[r²SCAN+U shifted to the HSE06 gap] Sr3NiScO6 (C2/c, No. 15): refractive index in the long-wavelength limit = 2.04, high-frequency dielectric constant = 4.16, refractive index n (λ = 589 nm) = 2.15, long-wavelength refractive-index anisotropy = 0.216, refractive-index anisotropy at 589 nm = 0.327, photon energy at which the direct absorption coefficient reaches 1 μm⁻¹ = 2.38 eV
[r²SCAN + spin-orbit coupling] ordered Rb0.25K0.25Na0.5Li3SiO4 (I4/m, No. 87): SOC-induced valence-band spin splitting = 0.00 meV, valence-band spin-splitting strength α_v = 0.00 eV Å, magnitude of the conduction-band spin splitting = 0.00 meV, CB spin-splitting coefficient α = 0.00 eV Å
[r2SCAN] ThRh2 (P63/mmc, No. 194): electric field gradient V_zz at Th = -28.8 ×10²¹ V/m², (V_xx − V_yy)/V_zz at the Th site = 0.00, abs(C_Q) for Th = 2165 MHz, highest NQR transition frequency for Th = 649 MHz
[r2SCAN] GdTiGe (I4/mmm): electric field gradient V_zz at Gd = -1.85 ×10²¹ V/m², (V_xx − V_yy)/V_zz at the Gd site = 0.00, abs(C_Q) for Gd = 56.9 MHz, highest NQR transition frequency for Gd = 28.5 MHz, electric field gradient V_zz at Ti = 0.67 ×10²¹ V/m², (V_xx − V_yy)/V_zz at the Ti site = 0.27
[HSE06] C11H12ClNO4 (P-1, No. 2): computed smallest direct gap = 3.22 eV, bandgap calculated with spin–orbit coupling (SOC) = 3.20 eV
[r2SCAN] Na4InRh3O8 (R-3m, No. 166): computed energy band gap = 1.69 eV
[r²SCAN+U+rVV10] Mo2Br8Cl (C2/m, No. 12): magnetic moment = 0.00 Bohr magnetons per atom
[r2SCAN] Hf3V8Mo (P3m1, No. 156): real part of the dielectric function at 633 nm = -3.1, imaginary part of the relative permittivity at 633 nm = 34